Calculated properties

PBEsol run on Ag2Cu7 (I4/mmm) finished: DOS near EF (about ±0.2 eV) = 0.301 states/eV per atom, elastic constant C11 = 189.7 GPa, elastic constant C12 = 116.5 GPa, elastic constant C13 = 152.4 GPa, elastic constant C33 = 148.1 GPa, elastic constant C44 = 86.27 GPa
PBEsol run on (100)-oriented scandium(III) telluride surface (Fddd), 6.1 Å thin film finished: surface formation energy = 0.72 J/m2